DFT results

r²SCAN run on Dy3Hg5Tl (P63/mcm) finished: density = 12.97 g/cm^3, ΔE vs. competing phases = 12 meV per atom, DOS at EF = 0.48 per eV per atom
r²SCAN run on AgCd₂InS₄ (Cm) finished: density = 4.78 g/cm^3, ΔE vs. competing phases = 24 meV per atom, cohesive energy (E_coh) = 3.06 eV per atom
r²SCAN run on Zr3SnO8 (P1), no spin finished: density = 6.07 g/cm^3, cohesive energy (E_coh) = 6.83 eV per atom
r2SCAN+rVV10 run on GaAl₄Sb₅ (Imm2) finished: density = 4.50 g/cm^3, ΔE vs. competing phases = 1 meV per atom, cohesive energy (E_coh) = 3.43 eV per atom
r²SCAN run on Tm5Ir4Si10 (P4/mbm) finished: density = 9.54 g/cm^3, ΔE vs. competing phases = 6 meV per atom, DOS at EF = 0.34 per eV per atom
r2SCAN+rVV10 run on Tb₃₂BePo₃₁ (Pm-3m) finished: density = 9.61 g/cm^3, ΔE vs. competing phases = 46 meV per atom, DOS at EF = 0.56 per eV per atom
rev-vdW-DF2 run on TlAsO2 (Cc) finished: density = 6.77 g/cm^3, ΔE vs. competing phases = -29 meV per atom
r2SCAN+rVV10 run on Co₃O₂F₄ (P2₁/c) finished: density = 5.02 g/cm^3, ΔE vs. competing phases = 20 meV per atom, cohesive energy (E_coh) = 4.58 eV per atom